According to DFT (r2SCAN), ordered Pd3Sn0.75Si0.25 [#123] has an average atomic basin volume of palladium from Bader analysis of 15.8 Å³, an average atomic basin volume of tin from Bader analysis of 15.5 Å³ and an average atomic basin volume of silicon from Bader analysis of 12.5 Å³.

At the r2SCAN+rVV10 level, Li4Tb3ErTe8 [#166] shows a me* (∥ ab) of 0.38 m₀ and an electron effective mass along [001] of 0.51 m₀.